Computed values

compound; symmetry; functional; reflectance at 450 nm [%]; reflectance at 550 nm [%]; reflectance at 633 nm [%]; reflectance at 650 nm [%]
La4MgZn2; R-3m, rhombohedral; r²SCAN; 62; 59; 59; 58
NdRhSi2; Cmcm, orthorhombic; r²SCAN; 42; 47; 46; 46